DFT results

At the LAK on r2SCAN geometries level, a Ga atom (bonded to 4 O at 1.83 to 1.89 Å) in amorphous InGaZnO4 cooled from the melt at 3 K/ps (sample 5, generated by quenching, no defect introduced) (remark: such values missed their lab check; a learned potential made the glass) shows a ⁷¹Ga C_Q of -15.8 MHz.